Computed values

formula & symmetry & case & functional & remark & result \\
\hline
L12 MnPd3 & Pm-3m & - & r2SCAN meta-GGA & - & magnetic moment 1.23 μB/atom \\
Hf₂TiS₆ & P3̄m1, no. 164 & - & DD-r²SCANH+SOC & - & calculated band gap 1.19 eV \\
LiBaGaSb2 & I-4m2 & on the lattice of LiBaInSb2 & DFT (PBEsol) & - & calculated band gap 0.00 eV \\
ScAuIn & F-43m & - & TASK & - & DOS within ~0.2 eV of E_F 0.927 states/eV per atom; avg. Fermi velocity v_F 3.314 10⁵ m/s \\
YNiAuZn & R3m & +2.25% biaxial strain in the (0001) plane & r2SCAN meta-GGA & - & out-of-plane strain normal to (0001) -2.767 % \\
HfNiAs & P6₃/mmc, no. 194 & - & r2SCAN meta-GGA & without LO-TO splitting & highest Γ-point phonon frequency 342 cm⁻¹ \\
Fe₈B₃C & P422, no. 89 & - & HISS & - & magnetic moment 1.88 μB/atom \\
Hf₂Cl₄IBr₃ & P1, no. 1 & - & DFT-LDA & doubtful: it includes the strain energy of another functional's geometry & heat of formation -1.82 eV per atom \\
SnSiO₄ & P4̄2₁m, no. 113 & - & evGW@r²SCAN & - & calculated band gap 5.14 eV \\
V₃In & Pm3̄n, no. 223 & - & DFT-LDA & - & DOS within ~0.2 eV of E_F 1.999 states/eV per atom \\
Zr₂ZnAl₃ & R3̄m, no. 166 & - & HSE06 hybrid DFT & - & lowest optical phonon frequency at Γ (imaginary shown as negative) 127.1 cm⁻¹ \\
Ga₂Sb₄N₃As₃ & Pmm2, no. 25 & in the unit cell of Ga₂Al₄N₃As₃ & EV93 & - & DOS within ~0.4 eV of E_F 0.331 states/eV per atom \\
Al5P2AsN2 & I-4m2 & - & PET-MAD-S 1.6 (machine-learned potential) & - & lowest optical phonon frequency at Γ (imaginary shown as negative) 90.17 cm⁻¹ \\
NaAg2ScCl6 & R3 & - & RS-DDH & - & calculated band gap 5.49 eV \\
Ca₃NiAl₃Si₂ & P6̄2m, no. 189 & - & HSEsol+SOC & - & calculated band gap 0.00 eV \\
Na₂AuCoO₄ & Cm, no. 8 & -0.75% biaxial strain parallel to (100) & HSE12s & - & magnetic moment 0.00 μB/atom \\
YSc2AlInN5 & Cm & - & r2SCAN meta-GGA & - & total (electronic + ionic) dielectric constant 80.7 \\
B4P2AsSb & Amm2 & - & WC & - & hole effective mass (harmonic mean over directions) 0.256 m₀ \\
Ir₅Pt₃ & P4/mmm, no. 123 & at 7.5 GPa & PET-MAD-S 1.6 (machine-learned potential) & - & lowest optical phonon frequency at Γ (imaginary shown as negative) 53.92 cm⁻¹ \\
CaTlSbBr₆ & P312, no. 149 & - & DFT-LDA & doubtful: it includes the strain energy of another functional's geometry & heat of formation -1.38 eV per atom \\
KTlIn₂Cl₄ & P2/m, no. 10 & in the unit cell of RbTlIn₂Cl₄ & r2SCAN meta-GGA & - & average nearest-neighbor distance ⟨d_NN⟩ 3.209 angstrom; average distance from the K site to its 6 nearest neighbors 3.192 angstrom \\
TlSnGaF₆ & P3, no. 143 & - & DSH & - & calculated band gap 7.09 eV \\
Nb₄Se₃S & P6̄m2, no. 187 & - & DFT (PBEsol) & - & lowest optical phonon frequency at Γ (imaginary shown as negative) 91.19 cm⁻¹ \\
Al2NP & P3m1 & +1.6% biaxial strain in the (11-20) plane, other dimensions held & PET-OMat-S (machine-learned potential) & without LO-TO splitting & highest Γ-point phonon frequency 607 cm⁻¹ \\
InGa₃AsBi₃ & R3m, no. 160 & - & HSE12 & - & calculated band gap 0.00 eV \\
Mo₂SSeTe₂ & R3m, no. 160 & +2.4% biaxial strain parallel to (0001) & HSE06 hybrid DFT & - & calculated direct gap E_g,dir 1.071 eV \\
Heusler MgNi₂In & - & - & MS-PBEl & - & DOS within ~0.2 eV of E_F 0.630 states/eV per atom; avg. Fermi velocity v_F 5.364 10⁵ m/s \\
Cs2K2Mg4SbAs3 & I4mm & +1.5% biaxial strain in the (001) plane, other dimensions held & PBEsol+D3(BJ) & - & elastic strain energy 3.092 meV atom⁻¹; average of the two in-plane principal stresses (tension taken as positive) 1.078 GPa \\
B₂NP & R3m, no. 160 & (0001) plane strained biaxially by +1.5%, remaining dimensions unchanged & DFT (PBEsol) & without LO-TO splitting & highest Γ-point phonon frequency 1069 cm⁻¹ \\
Cs3At2IBr3Cl3 & Cm & - & r2SCAN meta-GGA & without LO-TO splitting & highest Γ-point phonon frequency 234 cm⁻¹ \\
TaHfS3Se & P3m1 & - & rVV10 & - & average volume per atom 22.0 Å³/atom \\
Be₃ZnS₂Se₂ & R3m, no. 160 & -4.5% biaxial strain parallel to (0001) & B1WC & - & calculated direct gap E_g,dir 2.982 eV \\